With DD-PBE0 on HSE06 geometries, we obtain for the N(Si)–S(Si) complex in diamond cubic silicon (Fd-3m, no. 227) (charge 0, spin 1/2, about C3v symmetry, nucleus: S with 3 Si at 2.31 Å, part of the defect, 2.31 Å from the atom with the most spin) (remark: the cell is far too small for this state; sensitive to the k-mesh) a CQ(³³S) of 24.9 MHz and a spin density integrated over the atom's Voronoi cell of 0.028 electrons.
Calculations on the S(N)–V(Ga) complex in hexagonal gallium nitride (charge +1, spin 3/2, about C3v symmetry, nucleus: S with 3 Ga at 2.29 Å, part of the defect, 3.04 Å from the atom with the most spin) with PBEsol on HSE06 geometries (remark: the ground state is unsure) yield a CQ(³³S) of -1.73 MHz and a spin density integrated over the atom's Voronoi cell of 0.152 electrons.
With PBEsol on HSE06 geometries, we obtain for the S(O)–V(Hf) complex in baddeleyite-type hafnium oxide (charge -1, spin 1/2, on the O site with 3 Hf at a mean 2.08 Å, about C1 symmetry, nucleus: S with 1 O at 1.61 Å and 2 Hf at 2.77 to 3.30 Å, part of the defect and with the most spin) (remark: this charge is never the stable one) a CQ(³³S) of 43.3 MHz and a spin density integrated over the atom's Voronoi cell of 0.565 electrons.
With r2SCAN on HSE06 geometries, we obtain for the S(O)–S(O) complex in monoclinic gallium oxide (charge +1, spin 1/2, on the O site with 3 Ga at a mean 1.91 Å and the O site with 3 Ga at a mean 1.91 Å, about Ci symmetry, nucleus: S with 3 Ga at 2.22 to 2.36 Å and 1 S at 2.44 Å, part of the defect and with the most spin, mean of 2 alike) (remark: this charge is never the stable one) a CQ(³³S) of -19.1 MHz and a spin density integrated over the atom's Voronoi cell of 0.363 electrons.
With PBEsol on HSE06 geometries, we obtain for the O(N)–S(N) complex in BN (boron nitride) (F-43m, no. 216) (charge +1, spin 1/2, about Cs symmetry, nucleus: S with 4 B at 1.70 to 1.79 Å, part of the defect, 1.7 Å from the atom with the most spin) (remark: this charge is never the stable one) a CQ(³³S) of -1.64 MHz and a spin density integrated over the atom's Voronoi cell of 0.058 electrons.